Computed values

At the TASK level, Cu2O in Fd-3m shows a calculated electronic band gap of 1.69 eV. In the lab, Cu2O (Pn-3m) shows a band gap of 2.17 eV (0 K, direct).

According to PBEsol+D3(BJ), Na2TlSbO4 in I-42m has a hole effective mass m_h* harmonically averaged over directions of 1.470 mₑ.

At the rSCAN level, Cu1 In1 Si1 Te4 in No. 82 (remark: doubtful: it includes the strain energy of another functional's geometry) shows a ΔE_f of -0.24 eV per atom.

According to r²SCAN, Cd1 Ge1 N2 in No. 166 has an electronic density of states near the Fermi level (within about 0.4 eV) of 0.172 states/eV per atom.

According to r²SCAN, Cr1 N5 Nb3 Ti1 in No. 44 has an electronic density of states near the Fermi level (within about 0.2 eV) of 0.503 states/eV per atom, a spin polarisation of the electronic states near the Fermi level of 18.46 % and a maximum site-projected spin moment of 2.839 μ_B.

According to HSE, Ca2 Cd1 H6 in No. 139 has a calculated electronic band gap of 0.76 eV.

At the GGA-PBEsol level, Hf2 S1 in No. 194 (-0.8% strain applied along the [1-100] axis) shows a mean atomic volume of 18.8 A^3/atom.

At the v2-sregTM level, Ag6 Br1 Cl1 O2 in No. 65 shows a calculated electronic band gap of 0.00 eV.

At the MACE-MPA-0 (machine-learned potential) level, Ba1 O6 Rh1 Sb1 in No. 163 shows a ΔE_f of -1.69 eV per atom.

According to mBEEF, SnTaNbTe6 in Cm has a calculated electronic band gap of 0.00 eV.

At the PET-OMat-S (machine-learned potential) level, Ge2 Hf1 Pt4 Si2 Zr2 in No. 71 shows a mean atomic volume of 16.8 A^3/atom.

According to rVV10, Kr in No. 225 has an E − E_hcp of 0.01 meV per atom.

According to rSCAN, C40 CrSi2 in P6222 (+1% uniaxial strain along [0001]) has a calculated E_g^dir of 0.745 eV. In experiments on unstrained CrSi2 (P6222), the smallest direct gap is 0.67 eV (optical absorption).

At the HSE level, Bi2 Hf6 Zn1 in No. 189 (remark: without LO-TO splitting) shows an ω_max(Γ) of 260 cm^-1.

According to G0W0+BSE, GeCl3 in R-3 (at 3 GPa) has a median of the energy distribution of optical transitions of 10.82 eV.

At the r²SCAN level, Co7 Rh1 in No. 187 ((11-20) in-plane biaxial strain of +1.2%) shows a calculated electronic band gap of 0.00 eV.